Simulation summary

tetragonal ZrSiO4 [I4_1/amd] (carriers: electrons) was studied in PBEsol, with HSE06's band energies, where its electrons' density-of-states mass on HSE06's bands equals 10.13 mₑ.